Computed values

Al self-diffusion along the coherent interface of Al(111) with Ti-terminated TiN(111) (1:1 coincidence cell, rotation angle 0°, TiN strained by -5.6% and -5.6%) was studied in r2SCAN (remark: this method missed its lab check; an idealized interface), where its diffusion barrier of the Al vacancy along [$\bar{1}$01] equals 0.78 eV and its diffusion barrier of the Al vacancy along [1$\bar{2}$1] equals 0.78 eV.

Within LAK on r²SCAN geometries, a Ga atom (bonded to 4 O; 3.03 Å from the defect) at interstitial H (charge -1; as a hydroxyl; nearest metals Zn at 2.6 Å, In at 2.7 Å, In at 2.7 Å, Ga at 3.0 Å and Ga at 3.3 Å) in amorphous InGaZnO4 of low density (5.24 g/cm³) (remark: such values missed their lab check; a learned potential made the glass; metals trap two of the electrons, and in HSE06 such forms are almost never as stable as charge +1; includes a lasting rearrangement of the glass) is found to have a gallium-71 quadrupolar coupling C_Q of 21.5 MHz.

MoCl5 adsorbed on a full inhibitor layer of butanethiol (bound by BuSH → C4H9S* + ½ H2; 5.6 per nm²), less one molecule per cell, on TiN(100) (clean surface) (10 Pa gas pressure, 1.78 nm² cell) was studied in transition-state theory on optB88-vdW//r²SCAN+rVV10 (remark: not checked against measurements; the adsorbed precursor is ionized, so this holds only at about one per cell; the reference layer relaxed to a lower form; with estimated vibrations), where its log₁₀ of the equilibrium fractional surface coverage of the undissociated molecule at 400 °C, reactions excluded equals -5.3.

A C atom (in C6H15O3Si; bonded to 2 H, O and C; one of 3 alike) of the adsorbed product of the step O-H* + Si(OEt)4 → O-Si(OEt)3* + EtOH on hydroxylated monoclinic HfO$_{2}$($\bar{1}$11) surface (2.3 terminal OH/nm², 2.3 bridging OH/nm²) (θ = 0.76 nm⁻²) was studied in r²SCAN on r²SCAN+rVV10 geometries (remark: the product may have lower forms), where its ground-state Bader charge of C equals 0.51 e, its final-state Bader charge of C, including the core-hole charge equals -0.58 e, its core-hole-induced increase in the adsorbate's Bader electron count (overestimates CT) equals 0.15 and its initial-state C 1s CLS range over like atoms (max − min) equals 0.33 eV.